Computed values

HISS run on near-interface V_O for SiO2 on the polar c-plane faces of 4H-SiC, 3.1 Å into a-SiO2 from interface 1 (a-SiO2 on Si-face (0001) 4H-SiC), 2 Si neighbors (remark: one site in one model; shallow levels aren't counted) finished: q(E_F = E_VBM), 4H-SiC = 2 e, thermodynamically stable charge state with the Fermi level at the 4H-SiC CBM = 0.00 e